Compound  Symmetry  Functional  Result
Bi2O3  P-421c  r2SCAN  mean Bader basin volume (Bi) 21.2 Å³; mean Bader basin volume (O) 14.8 Å³
RhFe5Hf6  Immm  r2SCAN  mean Bader basin volume (Hf) 13.9 Å³; mean Bader basin volume (Fe) 17.0 Å³; mean Bader basin volume (Rh) 21.4 Å³
C14H10CuN2O11Sr  P-1  r2SCAN+rVV10  mean Bader basin volume (Sr) 16.9 Å³; mean Bader basin volume (Cu) 10.2 Å³; mean Bader basin volume (C) 7.6 Å³; mean Bader basin volume (O) 16.1 Å³; mean Bader basin volume (N) 11.7 Å³; mean Bader basin volume (H) 3.3 Å³
Sn3Pt2Sr3  Cmcm  r2SCAN  mean Bader basin volume (Sr) 20.3 Å³; mean Bader basin volume (Pt) 31.3 Å³; mean Bader basin volume (Sn) 31.7 Å³
ZrMnTe4  P2/m  r2SCAN+rVV10  mean Bader basin volume (Mn) 12.7 Å³; mean Bader basin volume (Zr) 14.8 Å³; mean Bader basin volume (Te) 36.6 Å³
SnAg2La2Si  P3m1  r2SCAN  mean Bader basin volume (La) 23.3 Å³; mean Bader basin volume (Ag) 23.9 Å³; mean Bader basin volume (Sn) 30.5 Å³; mean Bader basin volume (Si) 26.9 Å³
InPd4Mg5  P4/mmm  r2SCAN  mean Bader basin volume (Mg) 5.9 Å³; mean Bader basin volume (Pd) 27.0 Å³; mean Bader basin volume (In) 32.9 Å³
Au6PdMg  Fmmm  r2SCAN  mean Bader basin volume (Mg) 5.6 Å³; mean Bader basin volume (Pd) 16.8 Å³; mean Bader basin volume (Au) 19.0 Å³
Ni4Ca7Ge13  P4/m  r2SCAN  mean Bader basin volume (Ca) 13.3 Å³; mean Bader basin volume (Ni) 15.2 Å³; mean Bader basin volume (Ge) 23.3 Å³
Mo2Ni6Rh  C2/m  r2SCAN  mean Bader basin volume (Mo) 12.8 Å³; mean Bader basin volume (Ni) 11.0 Å³; mean Bader basin volume (Rh) 14.7 Å³
SnAg3  Pm-3m  r2SCAN  mean Bader basin volume (Ag) 18.3 Å³; mean Bader basin volume (Sn) 20.7 Å³
MnLaSe3  Pnma  r2SCAN  mean Bader basin volume (La) 21.1 Å³; mean Bader basin volume (Mn) 11.5 Å³; mean Bader basin volume (Se) 27.8 Å³
MoTi3  Fm-3m  r2SCAN  mean Bader basin volume (Ti) 12.8 Å³; mean Bader basin volume (Mo) 27.6 Å³
ZrHf2Mg2  I4/mmm  r2SCAN  mean Bader basin volume (Mg) 12.8 Å³; mean Bader basin volume (Hf) 33.6 Å³; mean Bader basin volume (Zr) 18.9 Å³
Pd8VMg2  C2/m  r2SCAN  mean Bader basin volume (Mg) 5.5 Å³; mean Bader basin volume (V) 10.3 Å³; mean Bader basin volume (Pd) 18.1 Å³
Au3LaCa2  Cmmm  r2SCAN  mean Bader basin volume (Ca) 14.1 Å³; mean Bader basin volume (La) 21.9 Å³; mean Bader basin volume (Au) 32.6 Å³
BiOAt  P4/nmm  r2SCAN+rVV10  mean Bader basin volume (Bi) 19.9 Å³; mean Bader basin volume (O) 12.8 Å³; mean Bader basin volume (At) 44.5 Å³
SnS2 (stannic sulfide)  P63/mmc  r2SCAN+rVV10  mean Bader basin volume (Sn) 14.3 Å³; mean Bader basin volume (S) 30.1 Å³
RuFeTiSi  F-43m  r2SCAN  mean Bader basin volume (Ti) 8.4 Å³; mean Bader basin volume (Fe) 12.0 Å³; mean Bader basin volume (Ru) 16.8 Å³; mean Bader basin volume (Si) 12.1 Å³
C14H12BrNO  P21  r2SCAN+rVV10  mean Bader basin volume (C) 10.1 Å³; mean Bader basin volume (H) 6.3 Å³; mean Bader basin volume (O) 14.0 Å³; mean Bader basin volume (N) 13.9 Å³; mean Bader basin volume (Br) 34.4 Å³
C4H7ONICl  P-1  r2SCAN+rVV10  mean Bader basin volume (C) 7.8 Å³; mean Bader basin volume (H) 6.1 Å³; mean Bader basin volume (O) 16.0 Å³; mean Bader basin volume (N) 11.2 Å³; mean Bader basin volume (I) 39.2 Å³; mean Bader basin volume (Cl) 32.0 Å³
Al4Pt2LaSi  P4/nmm  r2SCAN  mean Bader basin volume (La) 21.1 Å³; mean Bader basin volume (Pt) 35.3 Å³; mean Bader basin volume (Al) 7.6 Å³; mean Bader basin volume (Si) 26.5 Å³
In5Ir2Hf4  P2/m  r2SCAN  mean Bader basin volume (Hf) 15.3 Å³; mean Bader basin volume (Ir) 22.9 Å³; mean Bader basin volume (In) 24.7 Å³
La6SiP2S3  C2/m  r2SCAN+rVV10  mean Bader basin volume (La) 22.7 Å³; mean Bader basin volume (Si) 34.2 Å³; mean Bader basin volume (P) 32.0 Å³; mean Bader basin volume (S) 29.8 Å³
MoMgB4  P6/mmm  r2SCAN  mean Bader basin volume (Mg) 4.9 Å³; mean Bader basin volume (Mo) 11.8 Å³; mean Bader basin volume (B) 9.4 Å³
Pt4Y3Si4  Immm  r2SCAN  mean Bader basin volume (Y) 14.8 Å³; mean Bader basin volume (Pt) 24.9 Å³; mean Bader basin volume (Si) 15.0 Å³
Zn4NiY  Pmma  r2SCAN  mean Bader basin volume (Y) 16.0 Å³; mean Bader basin volume (Ni) 15.0 Å³; mean Bader basin volume (Zn) 16.5 Å³
Rh5V  Cmmm  r2SCAN  mean Bader basin volume (V) 8.9 Å³; mean Bader basin volume (Rh) 14.5 Å³
orthorhombic perovskite calcium hafnium oxide  -  r2SCAN  mean Bader basin volume (Ca) 11.7 Å³; mean Bader basin volume (Hf) 9.8 Å³; mean Bader basin volume (O) 14.0 Å³
C16H10O4  P21/c  r2SCAN+rVV10  mean Bader basin volume (C) 10.6 Å³; mean Bader basin volume (H) 6.1 Å³; mean Bader basin volume (O) 14.0 Å³
Ca5PdIn4  P4/mmm  r2SCAN  mean Bader basin volume (Ca) 15.1 Å³; mean Bader basin volume (Pd) 33.8 Å³; mean Bader basin volume (In) 39.6 Å³
Al2ZnY3  P-3m1  r2SCAN  mean Bader basin volume (Y) 17.7 Å³; mean Bader basin volume (Zn) 25.7 Å³; mean Bader basin volume (Al) 30.3 Å³